Calculations on the Au(111)/GaPO₄(011̄2) interface with r2SCAN+rVV10 (remark: this method failed a lab check: a work of adhesion's change between two substrates) yield an interface separation energy of 0.36 J/m2, a work of adhesion (limited to the metal's work of cohesion) of 0.36 J/m2 and a contact angle of 135 degrees.

With r2SCAN+rVV10, we obtain for F4̄3m ZnTe(110)/P3̄m1 HfS₂(0001) a work of separation per unit area of 0.18 J/m2, a d_min (film–substrate) of 3.50 Å and an interface dipole potential step ΔV of -0.11 eV.

Calculations on Rh(001) on LiCl(110) (rock salt structure) with r2SCAN+rVV10 (remark: this method failed a lab check: a work of adhesion's change between two substrates) yield an interface separation energy of 0.84 J/m2, a work of adhesion (limited to the metal's work of cohesion) of 0.84 J/m2 and a contact angle of 137 degrees.

Calculations on the GaAs/Ge(110) heterojunction with F incorporated interstitially at the interface (1.46×10¹⁴ per cm²) with DFT-r2SCAN yield an E_rel of an interstitial in bulk Ge vs. the main interface site of 0.31 eV, an energy at an interstitial site in the interface with respect to the main interfacial site of 0.00 eV and an energy change on moving from the main interface site to an interstitial site in the interior of GaAs of 0.12 eV.

Calculations on Fm-3m TaN(100) on Fm-3m Cs2TeBr6(100) with r2SCAN+rVV10 with HSE06 band edges (remark: this method failed a lab check: a barrier's change between two metals on one substrate) yield an electron barrier height of 0.88 eV and a hole barrier height of 1.56 eV.

With r2SCAN with HSE06 band edges, we obtain for a crystalline Hf₃ScC₄ gate on a-HfSiO₄, with 4.5 O/nm² at the interface (remark: a learned potential made the glass; doubtful) a hole barrier height of 4.858 eV.

With dielectric-dependent PBE0, we obtain for a-B₀.₈Al₀.₂O₁.₅ on top of GaN (remark: a learned potential made the glass) a calculated gate dielectric bandgap of 9.316 eV.

Calculations on the ErAu₂/ZnO(101̄0) interface with r2SCAN with HSE06 band edges (remark: this method failed its lab check; 4f levels left out) yield an electron barrier height of -0.25 eV and a hole barrier height of 2.75 eV.

Calculations on a crystalline Ti₃AlC₄ gate on a-Al₂O₃, with 2 O/nm² at the interface with DFT-r2SCAN (remark: a learned potential made the glass) yield a separated-electrode WF of 4.373 eV and a work of separation W_sep without relaxation of 2.868 J/m2.

Calculations on amorphous Ge0.7Zr0.3O2 on GaN with r2SCAN with hybrid band edges (remark: a learned potential made the glass; this method failed a lab check: barrier for electrons) yield an electron tunneling barrier of 1.368 eV.

With r2SCAN with hybrid band edges, we obtain for a-Al₀.₉Hf₀.₁O₁.₅₅ on top of 1L-WS₂ (remark: a learned potential made the glass; this method failed its lab check) an electron tunneling barrier of 1.813 eV and a hole tunneling barrier of 3.204 eV.

Calculations on AgMg(110) on ZrO2(110) (polar orthorhombic hafnia structure) with r2SCAN+rVV10 (remark: this method failed a lab check: a work of adhesion's change between two substrates) yield an interface separation energy of 1.47 J/m2, a work of adhesion (limited to the metal's work of cohesion) of 1.47 J/m2 and a contact angle of 70 degrees.

With r2SCAN with HSE06 band edges, we obtain for a crystalline TiVC₂ gate on a-Al₂O₃, with 4.5 O/nm² at the interface (remark: a learned potential made the glass; doubtful) a hole barrier height of 4.285 eV.

Calculations on the interface of β-(InₓGa₁₋ₓ)₂O₃ (x = 0.125) with β-Al₀.₂₅In₀.₂₅Ga₁.₅O₃ grown on β-Ga₂O₃(001) with a dielectric-dependent hybrid with spin–orbit coupling (remark: this method failed a lab check: barrier for holes) yield a VBO (β-In₀.₂₅Ga₁.₇₅O₃ − β-Al₀.₂₅In₀.₂₅Ga₁.₅O₃) of 0.010 eV.

With r2SCAN with hybrid band edges, we obtain for a-B₀.₆Nd₀.₄O₁.₅ on top of GaN (remark: a learned potential made the glass; this method failed a lab check: barrier for electrons; 4f levels left out) an electron tunneling barrier of 3.103 eV.

Calculations on the ScGa/6H-SiC(0001) interface with r2SCAN with HSE06 band edges (remark: this method failed its lab check) yield an electron barrier height of 1.02 eV and a hole barrier height of 1.89 eV.

With DFT-r2SCAN, we obtain for the Ir/ZnO(101̄0) interface a specific interface energy γ_i of 2.54 J/m2.

Calculations on a Pmc2₁ InGaN₂(010) [wurtzite (10-10)]/C2/c Nb₂O₅(100) stack with r2SCAN+rVV10 with HSE06 band edges yield a VBO (InGaN₂ − Nb₂O₅) of 1.75 eV and a CBO (InGaN₂ − Nb₂O₅) of -0.76 eV.

With r2SCAN+rVV10, we obtain for Fm-3m Rh(110) on R3c BiFeO3(11-20) a d_min (film–substrate) of 1.94 Å and an interface dipole potential step ΔV of -0.55 eV.

Calculations on Pm-3m BaNbO3(100) on R-3m CdCN2(01-12) with r2SCAN+rVV10 with HSE06 band edges (remark: this method failed a lab check: a barrier's change between two metals on one substrate) yield an electron barrier height of 0.71 eV and a hole barrier height of 2.89 eV.

With r2SCAN with HSE06 band edges, we obtain for a crystalline Zr₃NbC₄ gate on a-ZrO₂, with 2 O/nm² at the interface (remark: a learned potential made the glass; doubtful) a hole barrier height of 4.318 eV.

With r2SCAN+rVV10, we obtain for Ia-3 AgSbF6(110) on F-43m InSb(110) a work of separation per unit area of 0.69 J/m2, a d_min (film–substrate) of 2.36 Å and an interface dipole potential step ΔV of 1.87 eV.

With HSE06 with spin–orbit coupling, we obtain for In0.9375Ga0.0625As0.3125P0.6875/In0.8125Al0.1875P on InP(001) a CBO (In₀.₈₁₂₅Al₀.₁₈₇₅P − In₀.₉₃₇₅Ga₀.₀₆₂₅As₀.₃₁₂₅P₀.₆₈₇₅) of 0.400 eV, a VBO (In₀.₉₃₇₅Ga₀.₀₆₂₅As₀.₃₁₂₅P₀.₆₈₇₅ − In₀.₈₁₂₅Al₀.₁₈₇₅P) of 0.238 eV, a calculated band gap of In₀.₉₃₇₅Ga₀.₀₆₂₅As₀.₃₁₂₅P₀.₆₈₇₅ of 1.038 eV and a calculated band gap of In₀.₈₁₂₅Al₀.₁₈₇₅P of 1.676 eV.

Calculations on an I4̄2d ZnSiAs₂(110)/I4̄2d ZnSnP₂(110) stack with r2SCAN+rVV10 (remark: not checked against measurements) yield a VBO (ZnSiAs₂ − ZnSnP₂) of 0.15 eV and a CBO (ZnSiAs₂ − ZnSnP₂) of 0.19 eV.